Computed values

TASK predicts that interstitial H near the interface of SiO2 on relaxed Si0.25Ge0.75(001) (0.6 Å into the Si0.25Ge0.75 from interface 2, bonded to 2 Si at charge +1, bonded to 1 Si at charge -1) (remark: one site in one model; shallow levels aren't counted; its rebonding leaves an atom further out short of a bond) has a preferred charge state in the p-type limit (Fermi level at the Si0.25Ge0.75 VBM) of 1 e and a stable charge q at the Si0.25Ge0.75 conduction-band edge Fermi level position of -1 e.
LAK on r2SCAN geometries gives an In atom (neighbours O at 2.00, 2.08, 2.09, 2.15 and 2.59 Å; nearest metal Zn at 3.06 Å; 3.72 Å from the defect) at an O vacancy (charge +1; the missing O was bonded to 3 In; nearest metals In at 2.2 Å, In at 2.3 Å, In at 2.8 Å, Zn at 3.6 Å and In at 3.7 Å) in amorphous indium gallium zinc oxide with an atomic ratio of In:Ga:Zn = 10:1:1 (remark: not checked against measurements; a learned potential made the glass; it may ionize in a larger cell; the isotropic part lacks core polarization; this form is never the stable one in HSE06) an a_iso(¹¹⁵In) of 57.6 MHz, a weakest principal hyperfine coupling to the indium-115 nucleus of 56.6 MHz, a ¹¹⁵In hyperfine interaction along the principal axis of second-strongest coupling of 57.5 MHz and a largest-magnitude eigenvalue of the In-115 hyperfine matrix of 58.7 MHz.
r2SCAN meta-GGA predicts that the point defect Fe_Ta in Aurivillius-phase SrBi2Ta2O9 (space group Cmc2_1) has a local magnetic moment on the Fe atom in charge state -2, within its PAW sphere of 4.11 Bohr magnetons and a local magnetic moment on the Fe atom in charge state -3, within its PAW sphere of 3.75 Bohr magnetons.
HSE06 hybrid DFT predicts that the point defect Si_P in zinc-blende InP (charge 0, spin 1/2, about Cs symmetry, nucleus: In with 3 P at 2.54 to 2.56 Å and 1 Si at 2.65 Å, 2.65 Å from the atom with the most spin) (remark: sensitive to the k-mesh; rough, as it's sensitive to the k-mesh; the isotropic part lacks core polarization) has an isotropic part of the ¹¹⁵In hyperfine interaction of -31.7 MHz and an axial component of the ¹¹⁵In hyperfine tensor, (A∥ − a_iso)/2 of 60.8 MHz.